compound & symmetry & case & theory & remark & result \\
\hline
substitutional Sc on the Mo site in freestanding 2H-MoTe$_{2}$ monolayer & - & - & HSE06 & a lower bound, as the guest's own compounds aren't counted; not checked against measurements & neutral defect formation energy under Mo-rich conditions, with μ_Sc referenced to hcp Sc -0.67 eV; neutral defect formation energy under Te-rich conditions, with μ_Sc referenced to hcp Sc -1.67 eV \\
formation of Mo(acac)* and CH$_{3}$C(O)CHC(CH$_{2}$)O* from the adsorbed acetylacetonato complex Mo(CH$_{3}$C(O)CHC(CH$_{2}$)O)(acac) on Mo(321) & - & acac: acetylacetonate & RPBE//rev-vdW-DF2 & this method puts whole depositions too far uphill & ΔE$_{rxn}$ (species adsorbed separately) -0.82 eV \\
amorphous Si$_{3}$N$_{4}$ surface with 4.3 NH$_{2}$ nm⁻² and 4.3 NH nm⁻² & - & RuO4 adsorbed on a full inhibitor layer of 1,2,4-triazole (bound by triazole + NH2* → C2H2N3* + NH3; 3.4 per nm²), 1.16 nm² supercell & rev-vdW-DF2//r²SCAN+rVV10 & not checked against measurements; one patch of a glass that a learned potential made; the slab has a lower form & energy of molecular adsorption, with negative values meaning bound -0.48 eV \\
indium phosphide (InP) & #216 & Sb_In at the (111) intrinsic stacking fault, net charge 0, measured from its energy on the bulk site & PBEsol on rescaled r²SCAN geometries (VASP) & not checked against measurements & relative energy of the site with local hexagonal stacking 0.4 Å from the fault midplane on the cation-face side -0.103 eV; segregation energy E$_{seg}$ (negative if favourable) in locally hexagonal stacking, 3.0 Å from the fault centre on the anion-face side -0.025 eV \\
the reaction cyclo[C(CH2CH3)(SiCl2)CHCHCHCH]* → cyclo[C(CH2CH3)(SiCl)CHCHCHCH]* + Cl* on Si-terminated CoSi2(111) & - & - & r²SCAN+rVV10//rev-vdW-DF2 & the same calculation in rev-vdW-DF2 missed its lab check & forward activation barrier from the adsorbed reactant 0.44 eV \\
Ce-doped polar orthorhombic ZrO$_{2}$ (Pca2₁) with Ce on 3.12% of cation sites & - & stress-free, single Zr$_{31}$CeO$_{64}$ special quasirandom structure, collective polarization reversal through the nonpolar tetragonal intermediate & LDA & not checked against measurements & polarization switching barrier 32.4 meV per formula unit; ΔE(reversed − initial), same dopant site occupancy -0.1 meV per formula unit; switched charge density along c divided by two (P$_{s}$) 54.9 μC cm⁻² \\
free pair of neutral argon and zirconium atoms & - & most stable electronic state found within the spin-unrestricted approach & scalar-relativistic PBE0 & unlike r2SCAN's & N↑ − N↓ at 1 Å separation 0.00; N↑ − N↓ at 1.2 Å separation 2; N↑ − N↓ at 1.3 Å separation 2; N↑ − N↓ at 1.4 Å separation 2; N↑ − N↓ at 1.5 Å separation 2 \\
cyclo[C(CH3)CH2CH2CH2CH] adsorbed on Si-terminated ZrSi2(021) (axes c < a < b) & - & - & detailed balance with unit sticking on r²SCAN+rVV10//rev-vdW-DF2 & the same calculation in rev-vdW-DF2 missed its lab check on binding energies & log10 of the thermal desorption rate constant k$_{des}$ in s⁻¹ at 200 °C 5.4; log10 of the thermal desorption rate constant k$_{des}$ in s⁻¹ at 300 °C 7.6; log10 of the thermal desorption rate constant k$_{des}$ in s⁻¹ at 400 °C 9.1 \\
gas-phase dissociative ionization e⁻ + Te(NH2)(NEtMe) → Te(NH2) + NEtMe⁺ (rearranged) + 2 e⁻ & - & - & PBE0-D3(BJ)//ωB97X-D3(BJ) & not checked against measurements & thermochemical threshold E$_{th}$(0 K) 7.02 eV \\
polar Pca2₁ orthorhombic HfO$_{2}$ & - & (001) layer biaxially strained by +3% & r²SCAN & not checked against measurements & calculated VBM–CBM gap 5.06 eV \\
freestanding ZrO$_{2}$ membrane with (110) faces and 6 cation layers, derived from the tetragonal P42/nmc polymorph & - & planes indexed using lattice constants 3.6, 3.6, 5.2 Å, after adsorption of 2 H$_{2}$O on each face of the 26 Å² cell & r²SCAN+rVV10 & not checked against measurements & interlayer spacing between cation layers 1 and 2 (numbered from the surface, averaged over both faces) 2.541 Å; interlayer spacing between cation layers 2 and 3 (numbered from the surface, averaged over both faces) 2.537 Å; interlayer spacing between cation layers 3 and 4 (numbered from the surface, averaged over both faces) 2.545 Å \\
free pair of neutral beryllium and yttrium atoms & - & head-on impact, CM-frame energies, lowest electronic state obtained & scalar-relativistic ωB97M-V & not checked against measurements & distance of closest approach at 1000 eV 0.347 Å; distance of closest approach at 3000 eV 0.2035 Å \\
gas-phase dissociative ionization e⁻ + ZnCpEt → ZnCp + C2H5⁺ + 2 e⁻ & - & - & r²SCAN-D4//ωB97X-D3(BJ) & not checked against measurements & thermochemical threshold E$_{th}$(0 K) 10.88 eV \\
gas-phase reaction In(NEtMe)3 + H2O → In(NEtMe)2(OH) + HNEtMe & - & - & transition-state theory on r²SCAN-D4//PBE0-D3(BJ) & not checked against measurements; the saddle lies below the separated products; the reactants first form a complex; the barrier from the reactants' complex may be much higher; at the collision or kT/h limit & log10 of the rate per molecule in s⁻¹ at a co-reactant partial pressure of 100 Pa and 200 °C 7.0; log10 of the rate per molecule in s⁻¹ at a co-reactant partial pressure of 100 Pa and 300 °C 6.9 \\
Zn–Zn pair (neutral atoms, isolated) & - & lowest-energy electronic state found & scalar-relativistic r²SCAN & - & highest occupied one-electron energy level at an internuclear separation of 0.6 Å -5.39 eV; highest occupied one-electron energy level at an internuclear separation of 0.7 Å -6.46 eV; highest occupied one-electron energy level at an internuclear separation of 0.8 Å -6.00 eV; highest occupied one-electron energy level at an internuclear separation of 0.9 Å -5.59 eV; highest occupied one-electron energy level at an internuclear separation of 1 Å -5.15 eV; highest occupied one-electron energy level at an internuclear separation of 1.1 Å -4.69 eV \\
gas-phase dissociation TaF5(NHMe2) → TaF4(NHMe2) + F & - & - & B2GP-PLYP-D3(BJ)//ωB97X-D3(BJ) & not checked against measurements & BDE(0 K) 6.35 eV \\
tetragonal (P4mm) KNbO$_{3}$(001) sandwiched between short-circuited Pd(001) electrodes & - & 17 cation planes thick, ending in KO, fcc Pd strained to fit the film, abrupt single-domain model, planes counted from the interface that the polarization points away from & r²SCAN+rVV10 & not checked against measurements & out-of-plane polar offset Δz(cation–anion) at cation plane 7 0.07 Å; out-of-plane polar offset Δz(cation–anion) at cation plane 8 0.12 Å; out-of-plane polar offset Δz(cation–anion) at cation plane 9 0.07 Å; out-of-plane polar offset Δz(cation–anion) at cation plane 10 0.12 Å; out-of-plane polar offset Δz(cation–anion) at cation plane 11 0.07 Å; out-of-plane polar offset Δz(cation–anion) at cation plane 12 0.12 Å \\
amorphous In-Ga-Zn oxide (In:Ga:Zn = 1:1:4) & - & O atom (of a hydroxyl; neighbours Ga at 1.92 Å (which has 4 O), Zn at 2.09 Å (4 O), Zn at 2.14 Å (4 O); H at 1.004 Å; 1.0 Å from the defect) at interstitial H (charge +1; as a hydroxyl; nearest metals Ga at 2.5 Å, Zn at 2.5 Å, Zn at 2.5 Å, Zn at 2.6 Å and Zn at 2.9 Å), 1 eV broadening, energy scale calibrated to ZnO's measured peak & LAK with a full core hole on r²SCAN geometries & such values missed their lab check; a learned potential made the glass & photon energy at which the O K-edge absorption cross section first reaches 0.25 Mb 534.27 eV; O K-edge XAS centroid (528–548 eV) 539.34 eV; O K-edge XANES peak energy (peak 1 of 2) 537.7 eV; E$_{peak}$ (O K-edge XAS, 2nd of 2 peaks) 539.7 eV \\
the gas-phase reaction PdF2 → PdF + F & - & - & a collision-limit estimate on PBE0-D3(BJ) & not checked against measurements; spin-orbit coupling is treated only roughly; a ground state's spin is unsure & log10 of an upper bound on the high-pressure rate constant in s⁻¹ at 200 °C -15.6; log10 of an upper bound on the high-pressure rate constant in s⁻¹ at 300 °C -10.0; log10 of an upper bound on the high-pressure rate constant in s⁻¹ at 400 °C -6.0 \\
the gas-phase ligand exchange ZrCl4 + SiH3N(CH3)2 → Zr(N(CH3)2)Cl3 + SiH3Cl & - & - & ωB97X-D3(BJ) & - & activation entropy at 298 K and 1 bar relative to the separated reactants on the singlet surface -183.6 J/(mol K); ZPE correction to the singlet barrier height measured from the isolated reactants 5.4 kJ mol⁻¹ \\
aqueous reaction HOOCCOOH + Ga(OH)2(NHGa(OH)2(H2O))(H2O) → Ga(OH)2(OC(O)(C(O)(OH)))(H2O) + Ga(OH)2(NH2)(H2O) & - & solutes in molecular (undissociated) form, 1 M in pure water, implicit solvation only & LC-ωPBE-D3(BJ)/SMD//B3LYP-D4 & checked against only a few measurements & reaction free energy at 25 °C -34.8 kJ mol⁻¹ \\
gaseous InClBr2⁺ & - & doublet, cation of: dibromochloroindium & ωB97X-D3(BJ) & - & vibrational zero-point energy 0.072 eV \\
alpha-aluminum oxide & #167 & Al-site Cr ($\mathrm{Cr_{Al}}$), spin state with total moment 2 μB for defect charge +1 and 3 μB for defect charge 0 & HSE06 & such values missed their lab check & PL FWHM (0 K, electron capture, initial charge +1) 0.78 eV \\
hydrogen-terminated Si(001)-2×1 surface with one carbon atom just beneath the reaction site & - & reaction Si3H8(g) + H* → SiH3* + Si2H6(g) (exchange with a surface group; the molecule's Si atom gives one of its own H atoms to the leaving group, and takes the surface's) at a surface Si atom, 2.36 nm² surface cell & r²SCAN+rVV10 & the saddle covers only part of the step & d(Si–Si) at the TS (bond formed) 3.93 Å; distance between Si and H at the transition state, the shorter of two bonds the reaction forms 2.01 Å; distance between Si and H at the transition state, the longer of two bonds the reaction forms 3.01 Å; TS bond length of the Si–Si bond that is cleaved 2.52 Å; transition-state interatomic distance of the Si–H bond broken in the reaction, smaller of two values 1.49 Å; TS bond length of the longer of the two Si–H bonds that are cleaved 1.51 Å \\
gas-phase dissociative ionization e⁻ + HNsBu2 → CH3CHNHCH(CH3)CH2CH3 + C2H5⁺ + 2 e⁻ & - & parent molecule: di-sec-butylamine & ωB97M-V//ωB97X-D3(BJ) & - & thermochemical threshold E$_{th}$(0 K) 11.32 eV \\
W_Si in δ-Ni$_{2}$Si(100) (Ni termination, depth 0.6 Å) & - & b < a < c setting & r²SCAN+rVV10 on rescaled rev-vdW-DF2 geometries & the same calculation in rev-vdW-DF2 missed its lab check on pure metals; reference state: metastable, as a structure with a displaced host atom lies lower & segregation energy E$_{seg}$ with respect to the same type of site at a depth of 3.5 Å (negative if this site is favoured) -0.09 eV \\
the aqueous cleavage of the Si-O bond of Si(OSiH3)2(CH3)-OSiH3 (a cluster model of a low-k organosilicate) by HF with HCl & - & 3 further explicit waters, etchant at 1 mol/L, its parts already together, associative path & ωB97M-V/C-PCM//B3LYP-D4 & this method missed its lab check; in ωB97M-V/SMD it lies below a neighboring minimum, so is no barrier from that side & free energy of the second transition state (Si–O bond breaking) relative to the isolated reactants at 25 °C 52.6 kJ mol⁻¹ \\
ruthenium (0001) surface with an ordered (2×2) oxygen adlayer in hcp hollows at 1/4 monolayer coverage & - & reaction Ru(EtCp)2 → C14H17Ru* + H* (by C-H scission, on the surface's metal atoms; Ru(EtCp)2 = bis(ethylcyclopentadienyl)ruthenium), 1.01 nm² supercell & RPBE//r²SCAN+rVV10 & r2SCAN+rVV10 missed its lab check on barriers; crowded by its periodic images & ΔE‡ (from the adsorbed state) 0.56 eV \\
Si(001)-2×1 with H background coverage around the reaction site and one Ga atom just beneath that site & - & reaction SiH2Cl2(g) → SiH2Cl* + Cl* (dissociative adsorption) at the two atoms of one dimer (bare Si and bare Si), 2.36 nm² surface cell & transition-state theory on RPBE//r²SCAN+rVV10 & r2SCAN+rVV10 missed its lab check on barriers & decadic logarithm of the rate per available site in 1/s, from the gas phase over the barrier, at 1 Torr and 400 °C -3.0; decadic logarithm of the rate per available site in 1/s, from the gas phase over the barrier, at 1 Torr and 600 °C -1.9; decadic logarithm of the rate per available site in 1/s, from the gas phase over the barrier, at 1 Torr and 800 °C -1.2; decadic logarithm of the rate per available site in 1/s, from the gas phase over the barrier, at 1 Torr and 1000 °C -0.6 \\
P42/nmc-phase HfO$_{2}$ whose cation sites are 3.12% Mg and whose O sites are 1.56% vacant, the vacancies compensating the dopant & - & -1% biaxial strain relative to the polar phase's (001) plane, lowest-energy orientation for this phase, one Hf$_{31}$MgO$_{63}$ SQS cell & PBEsol & not checked against measurements; the tetragonal cell is distorted, and is tetragonal only on average & orientationally averaged ε$_{∞}$ 5.06 \\
bare, unpassivated (10-10) AlN & - & Al atom (in CH3AlCl; bonded to C and Cl, and to 2 N and Al of the surface) of reacted AlMe2Cl (split into CH3AlCl (on Al and N) and CH3 (on Al)), areal coverage of 1.08 per square nanometer & r²SCAN ΔSCF on r²SCAN+rVV10 geometries & not checked against measurements; other products may be lower & ΔBE(Al 2p3/2) vs. Al bonded to 2 C and Cl in AlMe2Cl(g) -1.59 eV; initial-state part of the Al 2p3/2 shift (relative to Al bonded to 2 C and Cl in gaseous AlMe2Cl) 0.07 eV; final-state (screening) part of the Al 2p3/2 shift (relative to Al bonded to 2 C and Cl in gaseous AlMe2Cl) -1.66 eV \\
InGaZnO$_{4}$ (amorphous) & - & O atom (bonded to 1 In, 1 Ga and 2 Zn; 3.35 Å from the defect) at interstitial H (charge -1; as H on metal; nearest metals Zn at 1.7 Å, Ga at 1.8 Å, Zn at 2.7 Å, Ga at 2.9 Å and Zn at 3.0 Å) & HSE06 on r²SCAN geometries & such values missed their lab check; a learned potential made the glass; usually not the lowest form at this charge & C_Q (e²qQ/h) of ¹⁷O 1.32 MHz \\